Computed values

Formula  System  Functional  Remark  Isotropic ²⁹Si hyperfine coupling a [MHz]  Axial ²⁹Si hyperfine coupling b (A∥ = a + 2b) [MHz]
c-silicon  C_i defect, charge -1, spin 1/2, about Cs symmetry, nucleus: Si with 4 Si at 2.36 to 2.44 Å, 5.72 Å from the atom with the most spin  DD-PBE0 on HSE06 geometries  the isotropic part lacks core polarization  -70.4  -3.62